First-principles data

With r²SCAN, we obtain for SnNbP2O8 [C2/m, No. 12] a largest spin moment within a sphere of 0.45 μB.

Calculations on Pt2La2O5 [P42/m, No. 84] with r²SCAN yield a r2SCAN gap without the coupling of 2.05 eV.

With r2SCAN+rVV10, we obtain for Mo3Te2S4 [P3m1, No. 156] an electrons per atom (filled shells, S 3p) of 4.3 and a band centre from the Fermi level (filled shells, S 3p) of -4.50 eV.

With r2SCAN+rVV10, we obtain for GaTeI [Pmn21, No. 31] a hole mass (along a) of 0.33 m_e, a hole mass (along c) of 1.2 m_e and a hole mass (along b) of 37 m_e.

With r2SCAN+rVV10, we obtain for BeHoCsS3 [Cmcm, No. 63] a volume of 25.4 Å³ per atom.

With r2SCAN+U, we obtain for FeBPO4(OH)2 [P3221] a hole mass (along c) of 4.8 m_e.

With r²SCAN, we obtain for IrMoO6 [P21/c] a mean Bader charge (Ir) of 2.48 e, a mean Bader charge (Mo) of 2.88 e and a mean Bader charge (O) of -0.89 e.

Calculations on UHgCuI6 [C2, No. 5] with r2SCAN+rVV10 yield a sizes of spin moments (with spin-orbit coupling, U) of 2.34 μB.

With r²SCAN, we obtain for γ-lithium nitridoborate a mean Bader basin volume (Li) of 3.2 Å³, a mean Bader basin volume (B) of 3.0 Å³ and a mean Bader basin volume (N) of 21.4 Å³.

With r2SCAN+rVV10, we obtain for C20H14BrClN2O2 [P-1, No. 2] an electron mass (at 13° from [1−10]) of 33 m_e and an electron mass (at 21° from a) of 40 m_e.

Calculations on Rb2UPu2S6 [C2/m] with r2SCAN+rVV10 yield a nearest neighbours (U–S) of 2.70 Å, a nearest neighbours (Pu–S) of 2.79 Å and a nearest neighbours (Rb–S) of 3.35 Å.

Calculations on Zr4ScN [C2/c, No. 15] with r²SCAN (remark: metallic, and in good metals electrons carry most of the heat) yield a bulk over shear modulus of 1.92, a longitudinal sound speed of 5.52 km/s, a transverse sound speed of 3.06 km/s, a mean sound speed of 3.40 km/s, a Debye temperature of 371 K and a minimum lattice thermal conductivity of 0.87 W/(m K).

Calculations on NTe2O7 [Pnma, No. 62] with r2SCAN+rVV10 yield an electrons per atom (filled shells, O 2p) of 4.7 and a band centre from the Fermi level (filled shells, O 2p) of -3.08 eV.

With r²SCAN, we obtain for MgLaB [Cmcm, No. 63] a wavelength (dip in reflectance) of 400 nm and a reflectance (dip in reflectance) of 47 %.

With r²SCAN, we obtain for Zn2Co2Mo [Cmmm, No. 65] a plasma frequency of 4.61 eV, a rms Fermi velocity of 4.73 ×10⁵ m/s, a resistivity times mean free path of 11.7 ×10⁻¹⁶ Ω m², a lowest plasma frequency of 2.49 eV, a highest plasma frequency of 5.38 eV and a resistivity times mean free path along best axis of 8.55 ×10⁻¹⁶ Ω m².

Calculations on YSF [R-3m] with r²SCAN yield an energy above hull of 32 meV/atom, a cohesive energy of 5.97 eV/atom and a density of 3.97 g/cm³. As measured, YSF (hexagonal β, P63/mmc) has a density of 3.97 g/cm³ (X-ray density).

With r²SCAN, we obtain for In3Th [Pm-3m, No. 221] a colour CIELAB (L*) of 87, a colour CIELAB (a*) of -4, a colour CIELAB (b*) of 2 and a colour CIELAB (C*) of 5.

Calculations on Ti2Ni2Rh2GaAl [P-4m2] with r²SCAN yield a mean interband ε2 from 800 to 2500 nm of 29.

Calculations on CaAu4Ga4 [P42/nmc] with r²SCAN yield a colour CIELAB (L*) of 86, a colour CIELAB (a*) of 0.00, a colour CIELAB (b*) of 4 and a colour CIELAB (C*) of 4.

Calculations on SnLa2Se [I41/amd, No. 141] with r2SCAN+rVV10 yield a bulk modulus of 59 GPa.

With r2SCAN+rVV10, we obtain for Tl3DyBi2S6 [C2/m] (remark: 4f levels left out) an energy above hull of 0.0 meV/atom, a density of 7.26 g/cm³ and a formation energy with spin-orbit coupling of -0.836 eV/atom.

Calculations on InNaS2 [R-3m, No. 166] with r²SCAN yield a shear modulus of 32.9 GPa, a Young's modulus of 81.9 GPa, a Poisson ratio of 0.24, a density of 3.99 g/cm³, a hydrostatic bulk modulus of 51.7 GPa and a universal anisotropy index of 0.21.

Calculations on CuYCaS3 [Cmcm, No. 63] with r2SCAN with spin–orbit coupling yield a valence spin splitting of 0.00 meV, a valence spin splitting coefficient α of 0.00 eV Å, a conduction spin splitting of 0.00 meV and a conduction spin splitting coefficient α of 0.00 eV Å.

With r²SCAN, we obtain for Pt2MnNb [P4/mmm, No. 123] a quadrupole coupling size (Mn) of 10.2 MHz and a highest NQR line (Mn) of 3.06 MHz.

With r²SCAN, we obtain for Ni6In2C [P4/mmm] a mean Bader charge (Ni) of -0.01 e, a mean Bader charge (In) of 0.54 e and a mean Bader charge (C) of -1.02 e.

Calculations on Ba2RuIrGa6 [Fm-3m] with r²SCAN yield a shear modulus of 47.6 GPa, a Young's modulus of 120 GPa, a Poisson ratio of 0.26, a density of 7.23 g/cm³, a hydrostatic bulk modulus of 83.9 GPa and a universal anisotropy index of 1.8.

Calculations on Zn3Cr4Zr2N3 [C2/c, No. 15] with r²SCAN yield an energy of formation of -0.72 eV per atom.

With r²SCAN, we obtain for Rh2NiLa2Si3 [Amm2, No. 38] a mean Bader charge (La) of 1.52 e, a mean Bader charge (Ni) of -0.72 e, a mean Bader charge (Rh) of -0.94 e and a mean Bader charge (Si) of -0.15 e.

With r²SCAN, we obtain for Cr3Mo2V4 [P-3m1, No. 164] a resistivity times mean free path along worst axis of 12.7 ×10⁻¹⁶ Ω m² and a spin polarisation of current of -1 %.

With r²SCAN, we obtain for Ba2Pt3Ga [Pmm2] a wavelength (dip in reflectance) of 620 nm and a reflectance (dip in reflectance) of 41 %.

Calculations on In2Ni [Fddd, No. 70] with r²SCAN yield a colour CIELAB (L*) of 78, a colour CIELAB (a*) of 0.00, a colour CIELAB (b*) of -6 and a colour CIELAB (C*) of 6.

With r2SCAN shifted to the HSE06 gap, we obtain for Nb2LaCs3O8 [P-3m1, No. 164] a refractive index at long wavelengths of 1.80, an electronic permittivity of 3.24, a refractive index at 589 nm of 1.83, a birefringence at long wavelengths of 0.037, a birefringence at 589 nm of 0.039 and a Abbe number of 40.